Pb2ZrTiO6 in #160, germanium atom occupying a titanium lattice site by r2SCAN with HSE06 band edges (remark: a charge may not be stable; a further charge may be stable) -> highest stable charge state 1 e, minimum stable charge q_min 0.00 e
InGaZnO4 in P2/m, Sn on Ga's site next to a vacancy of Zn, Ga and Zn ordered in rows, charge 0, spin 1/2, about C1 symmetry, nucleus: Ga with 5 O at 1.86 to 2.18 Å, 4.46 Å from the atom with the most spin by r2SCAN on HSE06 geometries (remark: this charge is never the stable one) -> ⁶⁹Ga quadrupolar coupling constant C_Q 14.6 MHz, Voronoi atomic spin population ρ 0.000 electrons